{"compound": "Ba1 Cu1 S2 Se1 Y1", "space_group": "Cmcm", "method": "r2SCAN with spin–orbit coupling", "undoped conductivity over relaxation time (a, 600 K) [×10¹⁸ per Ω m s]": 2e-05, "undoped conductivity over relaxation time (b, 600 K) [×10¹⁸ per Ω m s]": 5.4e-06, "undoped conductivity over relaxation time (c, 600 K) [×10¹⁸ per Ω m s]": 8.8e-06}
{"compound": "BaB2Se6", "space_group": "Cmce", "method": "r2SCAN with spin–orbit coupling", "undoped conductivity over relaxation time (a, 900 K) [×10¹⁸ per Ω m s]": 1.6e-05, "undoped conductivity over relaxation time (b, 900 K) [×10¹⁸ per Ω m s]": 1.6e-05, "undoped conductivity over relaxation time (c, 900 K) [×10¹⁸ per Ω m s]": 3.4e-05}
{"compound": "Al1 Fe1 Ru1 V1", "space_group": "F-43m", "method": "HSE06 with spin–orbit coupling", "undoped conductivity over relaxation time (300 K) [×10¹⁸ per Ω m s]": 1.9e-06}
{"compound": "Ag2 S3 Si1", "space_group": "P2_1/c", "method": "r2SCAN with spin–orbit coupling", "undoped conductivity over relaxation time (900 K) [×10¹⁸ per Ω m s]": 0.00010}
{"compound": "In2 Mg1 Se4", "space_group": "R-3m", "method": "HSE06 with spin–orbit coupling", "undoped conductivity over relaxation time (a, 600 K) [×10¹⁸ per Ω m s]": 6.7e-05, "undoped conductivity over relaxation time (c, 600 K) [×10¹⁸ per Ω m s]": 5e-05}
{"compound": "As1 Ba2 Mg1 P1", "space_group": "Cmc2_1", "method": "HSE06 with spin–orbit coupling", "undoped conductivity over relaxation time (600 K) [×10¹⁸ per Ω m s]": 6.8e-06}
{"compound": "C8H6CdCl2N4", "space_group": "Cmcm", "method": "r2SCAN with spin–orbit coupling", "undoped conductivity over relaxation time (a, 900 K) [×10¹⁸ per Ω m s]": 7.7e-06, "undoped conductivity over relaxation time (b, 900 K) [×10¹⁸ per Ω m s]": 2.6e-06, "undoped conductivity over relaxation time (c, 900 K) [×10¹⁸ per Ω m s]": 2.7e-05}
{"compound": "anti-Ruddlesden-Popper Ca4Sb2O", "space_group": "I4/mmm", "method": "HSE06 with spin–orbit coupling", "undoped conductivity over relaxation time (600 K) [×10¹⁸ per Ω m s]": 7e-06}
{"compound": "Zr3N4", "space_group": "Pnma", "method": "HSE06 with spin–orbit coupling", "undoped conductivity over relaxation time (900 K) [×10¹⁸ per Ω m s]": 4e-05}
{"compound": "In1 S1", "space_group": "R3m", "method": "r2SCAN with spin–orbit coupling", "undoped conductivity over relaxation time (a, 600 K) [×10¹⁸ per Ω m s]": 1.6e-05, "undoped conductivity over relaxation time (c, 600 K) [×10¹⁸ per Ω m s]": 3.5e-05}
{"compound": "Al1 Cu1 La2 S5", "space_group": "Cmc2_1", "method": "r2SCAN with spin–orbit coupling", "undoped conductivity over relaxation time (600 K) [×10¹⁸ per Ω m s]": 9.8e-06}
{"compound": "YbPo", "space_group": "Fm-3m", "method": "HSE06 with spin–orbit coupling", "undoped conductivity over relaxation time (600 K) [×10¹⁸ per Ω m s]": 0.071, "undoped conductivity over relaxation time (900 K) [×10¹⁸ per Ω m s]": 0.53}